(101) surface of α-cristobalite SiO₂ with a single-silanol density of 4.9 nm⁻², C atom (in a molecule with no bond to the surface; bonded to 2 H, N and C; one of 4 alike) of intact adsorbed SiH2(NEt2)2, coverage 0.61 per nm²
functional: r2SCAN ΔSCF on r2SCAN+rVV10 geometries
remark: its lab check passed, but had no case like this
core-level C 1s binding energy (from the vacuum level of the adsorbate-free surface, calibrated to one measured line): 291.60 eV